First-principles data

| compound | system | functional | remark | harmonic wavenumber [cm^-1] |
|---|---|---|---|---|
| amorphous SiO₂ slab bearing 4.1 OH per square nanometer of surface | band of the C-C stretch of CH2 bonded to C and Si (mixed with the C-C stretch of CH3 bonded to C; rock of CH3 bonded to C; one mode per cell) at the reacting site before the step O-H* + O-Si(nPr)Cl2* → (O)2Si(nPr)Cl* + HCl (earlier: Si(nPr)Cl3 binds at O-H and loses Cl as HCl), 1.5 nm² cell | rev-vdW-DF2 | such values missed their lab check in r2SCAN+rVV10; one small patch, and a learned potential made the glass | 888 |